Computed values

gaseous AgF2, name: silver difluoride by binary-encounter-Bethe (BEB) theory on Hartree-Fock orbitals with an ωB97M-V threshold (remark: not checked against measurements; Hartree-Fock's electronic state may differ from DFT's) → total electron ionization cross section at 200 eV 5.84 Å², total electron ionization cross section at 500 eV 3.91 Å², total electron ionization cross section at 1000 eV 2.51 Å²
gaseous ZrF3Cl, name: chlorotrifluorozirconium by binary-encounter-Bethe (BEB) theory on Hartree-Fock orbitals with an ωB97M-V threshold (remark: not checked against measurements; Hartree-Fock's electronic state may differ from DFT's) → total electron ionization cross section at 200 eV 7.75 Å², total electron ionization cross section at 500 eV 4.96 Å², total electron ionization cross section at 1000 eV 3.12 Å²